Calculated properties

Formula	System	Functional	Shortest bond length As-Ga [Å]	Longest bond length As-Ga [Å]	Bond length As-Hf (to the adsorbate) [Å]
bare GaAs(110)	surface As atom (bonded to 3 Ga, and to Hf of the adsorbate; 0.1 Å below the adsorbate-free surface's top heavy atom) beside intact adsorbed Hf(NMe2)4, coverage 0.74 per nm²	r²SCAN+rVV10	2.41	2.48	2.86